formula & space group & system & functional & remark & result & measured \\
\hline
ε-In$_{2}$S$_{3}$ & - & - & RPBE & doubtful: it includes the strain energy of another functional's geometry & energy of formation -0.41 eV/atom & In2S3 (I41/amd): formation enthalpy = -355.6 kJ/mol (298 K) \\
monoclinic intermetallic Co$_{3}$Ni$_{2}$ & C2/m & (001)-oriented surface, 7.7 Å thick film & PET-OMat-S (machine-learned potential) & - & surface energy 2.63 J/m2 & - \\
tetragonal intermetallic VAl & P4/mmm & (110)-oriented surface, 3.8 Å thick film & DFT-PBEsol & - & density of states within about 0.2 eV of the Fermi level 0.802 states/eV per atom & - \\
trigonal yttrium gallium nitride YGa$_{2}$N$_{3}$ & P3m1 & neutral Ga monovacancy ($\mathrm{V_{Ga}}$) (site 1 of 2), calculated in a cell of 24 atoms & DFT-r2SCAN & - & mean outward shift of the defect site's first shell of neighbours 0.287 Å; largest shift of a host atom 0.296 Å & - \\